First-principles data

Task: estimate the HISS result for an ultrathin sheet of SbSeCl.
Answer: calculated widest gap in the density of states around EF 2.103 eV and calculated HOMO-LUMO gap 2.103 eV

When TiO2 (brookite, Pbca) is measured, the mean surface energy is 1 J/m² (calorimetry).
Task: estimate the Buckingham (force field) result for the brookite titanium(IV) oxide(010) surface (9.2 Å thick film).
Answer: surface energy γ 2.17 J m⁻²

Q: What does r²SCAN+D3(BJ) give for Cd incorporated on the Mg sublattice (site 1 of 4) in Mg9In2Sn [No. 123] (1 in every 36 substituted)?
A: The substitution energy E_sub is 0.20 eV.

Task: estimate the r²SCAN+SOC result for a neutral N vacancy (next to 6 Mo) in Ti2Mo6CN3 [C2] (36-atom cell, from the pure elements) (remark: doubtful: it includes the strain energy of another functional's geometry).
Answer: defect formation energy 1.71 eV

Task: estimate the r²SCAN+D3(BJ)-ATM result for the (100) surface of Y3Sc7 [C2/m] (8.3 Å film).
Answer: work function 3.11 eV

Task: estimate the rVV10 result for a neutral N interstitial in arsenic [No. 164] (36-site supercell, all Δμ = 0 relative to the elemental phases).
Answer: defect formation energy 1.92 eV

Task: estimate the r²SCAN result for a neutral Mg vacancy in Ca2MgAu [No. 123] (supercell of 32 atoms).
Answer: average outward displacement of the defect's nearest neighbors 0.024 Å and maximum host-atom displacement 0.226 Å

Q: What does r²SCAN+SOC give for W2MoSiC4 [No. 156]?
A: The cell volume per atom is 12.1 Å³ per atom.

Q: What does HSE06 give for the SrMgZn2F8(100) surface [No. 65] (10.1 Å thick film)?
A: The electron affinity is 3.86 eV.

Q: What does HSE06 give for ordered Sc2Al0.5In0.5Si2 [No. 83] (remark: doubtful: it includes the strain energy of another functional's geometry)?
A: The formation enthalpy is -0.71 eV per atom.

Task: estimate the r²SCAN result for the AuCuSn2(10-10) surface [No. 164] (7.3 Å thick film).
Answer: work function 4.34 eV

In the lab, ZnSiP2 (I-42d) shows a Debye temperature of 445 K (chalcopyrite, calorimetric, 0 K value, low-temperature specific heat).
Q: What does PBEsol give for chalcopyrite zinc silicon diphosphide?
A: The elastic stiffness constant C44 is 71.93 GPa, the Hill-averaged Poisson ratio is 0.251, the polycrystalline longitudinal sound velocity is 6.960 km/s, the transverse acoustic velocity vT in polycrystalline form is 4.013 km/s and the elastic Debye temperature θD is 499.5 K.

Q: What does PET-MAD-S 1.6 (machine-learned potential) give for a neutral Sr vacancy (12-fold site) in Sr3Pd4Sb4 [No. 71] (33-site supercell, all Δμ = 0 relative to the elemental phases)?
A: The defect formation energy is 3.74 eV.

Task: estimate the r²SCAN+SOC result for the Pd3In(100) surface [No. 59] (9.2 Å thick film).
Answer: work function 4.79 eV

Task: estimate the PBEsol result for CdTaNbO6 [No. 8] (remark: doubtful).
Answer: conduction-band effective mass 1.62 m₀

Task: estimate the PBEsol+D3(BJ) result for In4Sb2Te9 [C2/m].
Answer: calculated bandgap 0.00 eV

Q: What does PBEsol give for Au substituting for Hf (4-fold site) in Hf3Si2 [P4/mbm] (1 in 24)?
A: The substitution energy E_sub is 0.78 eV.

Task: estimate the r²SCAN result for ordered ScTa0.5Nb0.5Pd6 [No. 139].
Answer: cell volume per atom 15.5 Å³ per atom

Task: estimate the r²SCAN+SOC result for a neutral B vacancy in LuIr3B2 [No. 191] (36-site supercell, all Δμ = 0 relative to the elemental phases) (remark: doubtful: it includes the strain energy of another functional's geometry).
Answer: defect formation energy 0.43 eV

Task: estimate the HSE06 result for the (10-10) surface of Pd5Ni [R32] (4.0 Å film).
Answer: net magnetic moment μ 0.55 μ_B/atom

Q: What does rev-vdW-DF2 give for an ultrathin sheet of Sn4PtS5Se5 [No. 8] (2-layer)?
A: The hole effective mass (harmonic mean over directions) is 0.413 m₀.

Task: estimate the r²SCAN result for the MgIr2O6(001) surface [No. 136] (18.5 Å thick film).
Answer: mean nearest-neighbour distance 1.906 Å, distance between the top and bottom atomic planes of the slab 18.25 Å and minimum interatomic distance 1.760 Å

Q: What does PBEsol give for the (010) surface of MgCu2SiSSe3 [Cm] (4.0 Å film)?
A: The IP is 5.51 eV.

Q: What does PBEsol give for MgMnIn4Se3S5 [No. 8]?
A: The crystallographic density Dx is 4.814 g/cm³, the mean nearest-neighbour distance is 2.533 Å, the cell parameter a is 13.28 Å, the unit-cell parameter b is 7.717 Å, the unit cell dimension c is 7.679 Å and the β (conventional cell) is 124.9 deg.

Q: What does PBEsol give for Nb2CN [No. 44]?
A: The formation enthalpy is -0.83 eV per atom.

Task: estimate the HISS result for the (110) surface of NiCuAl2 [Fm-3m] (8.2 Å film).
Answer: work function 4.87 eV

Task: estimate the SCAN+rVV10 result for the LaPdHg(10-10) surface [No. 189] (6.7 Å thick film).
Answer: work function 3.09 eV

Q: What does HSE06+D3(BJ) give for Sc incorporated on the Ti sublattice in titanium trisulphide [No. 11] (1 in every 8 substituted) (remark: doubtful: it includes the strain energy of another functional's geometry)?
A: The substitution energy E_sub is 0.17 eV.

Task: estimate the EV93 result for a neutral N interstitial in MgCo [No. 227] (supercell of 24 atoms).
Answer: density of states N(E) averaged over approximately EF ± 0.4 eV 0.885 states/eV per atom, spin polarization near EF -56.47 % and highest spin magnetic moment among all atomic sites 1.678 μB

Task: estimate the r²SCAN+D3(BJ)-ATM result for the SrYSe2F(100) surface [No. 129] (8.1 Å thick film).
Answer: surface energy γ 0.81 J m⁻²

Task: estimate the HSE12s result for La5Si3O [No. 69].
Answer: density of states N(E) averaged over approximately EF ± 0.4 eV 0.684 states/eV per atom

Q: What does PBEsol give for P incorporated on the Se sublattice in a sheet of Nb2WS4Se2 (1 in every 8 substituted) (remark: doubtful)?
A: The work function is 5.91 eV.